First-principles data

At the r2SCAN level, BaSr$_{6}$Mg$_{2}$ (#12) shows a C$_{46}$ of -0.7 GPa.
According to r2SCAN, HfZrSi$_{2}$O$_{8}$ (#119) has an average electron effective mass of 2.50 m₀.